Calculations on TlAsF₆ (R3̄) with r2SCAN meta-GGA (remark: without LO-TO splitting) yield a top optical phonon of 665 cm⁻¹.

With HSE06 hybrid DFT, we obtain for Li3YAs2 (P-3m1) (remark: without LO-TO splitting) a top optical phonon of 448 cm⁻¹.

Calculations on CsMg2Cd2As3 (P4mm) with PET-OMat-S (machine-learned potential) (remark: without LO-TO splitting) yield a top optical phonon of 280 cm⁻¹.

Calculations on lithium magnesium bromide (Li₂MgBr₄) (Cmmm) (under +1.5% shear between [100] and [001]) with rVV10 (remark: without LO-TO splitting) yield a top optical phonon of 336 cm⁻¹.

With r2SCAN meta-GGA, we obtain for molybdenum nitride (Mo₂N) (P3̄1m) (lattice parameters set to V₂N values) (remark: without LO-TO splitting) a top optical phonon of 816 cm⁻¹.

Calculations on intermetallic Ba₂Rh₂Zn (R3̄m) with PET-OMat-S (machine-learned potential) (remark: without LO-TO splitting) yield a top optical phonon of 200 cm⁻¹.

With r2SCAN meta-GGA, we obtain for intermetallic Pt₃Ni₂Au (P4/mmm) (remark: doubtful; without LO-TO splitting) a top optical phonon of 242 cm⁻¹.

Calculations on CdHg2Zn2Se5 (I-4m2) with r2SCAN meta-GGA (remark: without LO-TO splitting) yield a top optical phonon of 214 cm⁻¹.